Simulation summary

Within DFT-r2SCAN, a BiSn3Te4(10-10) slab (R-3m) (t_film = 4.0 Å) (remark: doubtful: the cells may differ in a second way, such as a distortion that only some of them made, so their differences needn't come from the stated change) is found to have an E_surf of 0.27 J m⁻².
Within DFT-PBEsol, Ag substituting for Au in NiAu2 (I4/mmm) (1 in 18) is found to have a mean density of states in a window of roughly ±0.4 eV centred on EF of 1.166 states/eV per atom.
Within PET-MAD-S 1.6 (machine-learned potential), the (010) surface of In2Al (Fddd) (4.8 Å film) is found to have an E_surf of 0.55 J m⁻².
Within DFT-PBEsol, Sb incorporated on the Ge sublattice in IrTiGe (P-62c) (1 out of 12) is found to have a mean density of states in a window of roughly ±0.4 eV centred on EF of 0.461 states/eV per atom.
Within HSE12s, Ti6ZrGe4 (R-3m) is found to have a mean density of states in a window of roughly ±0.4 eV centred on EF of 0.696 states/eV per atom.
LaCaSrBaTe4 (P2/m) was studied in PET-OMAD-S (machine-learned potential), where its S-wave velocity of the polycrystalline material equals 1.868 km/s and its Debye temperature (elastic) equals 189.6 K.
Within DFT-r2SCAN, Bi incorporated on the Ti sublattice (8-fold site) in hexagonal Ti5Si3 (1 out of 30) is found to have a mean density of states in a window of roughly ±0.4 eV centred on EF of 0.686 states/eV per atom.
A neutral interstitial Cu atom in AuRbC2 (P4/mmm) (32-site supercell) was studied in OFR2 (remark: doubtful), where its total spin moment ms of the cell equals 0.304 Bohr magnetons and its maximum local spin moment equals 0.011 Bohr magnetons.